Calculated properties

Calculations on Ba$_3$Si$_4$P$_6$ [P2$_1$/m] with r²SCAN shifted to the HSE06 gap yield a refractive index at 589 nm (along b) of 3.27, a refractive index at 589 nm (nearly perpendicular to the ab plane) of 3.27 and a refractive index at 589 nm (at 4° from a) of 3.44.
With r²SCAN shifted to the HSE06 gap, we obtain for SrCuSe$_2$O$_8$ [P$\bar{1}$] a refractive index at 589 nm (at 42° from c) of 1.74, a refractive index at 589 nm (at 55° from b) of 1.79 and a refractive index at 589 nm (at 15° from a) of 1.82.
With r²SCAN+rVV10 shifted to the HSE06 gap, we obtain for CeNCl [R$\bar{3}$m] a refractive index at 589 nm (across c) of 3.04 and a refractive index at 589 nm (along c) of 2.84.
With r²SCAN+rVV10 shifted to the HSE06 gap, we obtain for TlNF [P21/c] a refractive index at 589 nm (at 4° from a) of 1.79, a refractive index at 589 nm (along b) of 1.89 and a refractive index at 589 nm (nearly perpendicular to the ab plane) of 1.91.
Calculations on AuNaP$_2$ [C2/c] with r²SCAN shifted to the HSE06 gap yield a refractive index at 589 nm (along b) of 3.51, a refractive index at 589 nm (at 27° from c) of 3.58 and a refractive index at 589 nm (at 59° from a) of 4.27.
With r²SCAN+U shifted to the HSE06 gap, we obtain for NiSr$_2$F$_8$ [C2/m] a refractive index at 589 nm (along b) of 1.61, a refractive index at 589 nm (at 37° from c) of 1.64 and a refractive index at 589 nm (at 18° from a) of 1.71.
With r²SCAN+rVV10 shifted to the HSE06 gap, we obtain for CuNaI$_2$Br$_6$ [P$\bar{1}$] a refractive index at 589 nm (at 23° from b) of 1.73, a refractive index at 589 nm (at 55° from c) of 1.71 and a refractive index at 589 nm (at 34° from a) of 2.60.
With r²SCAN+rVV10 shifted to the HSE06 gap, we obtain for CsRbSiOSeS [C2/m] a refractive index at 589 nm (along b) of 1.78, a refractive index at 589 nm (at 53° from c) of 1.84 and a refractive index at 589 nm (at 14° from a) of 1.98.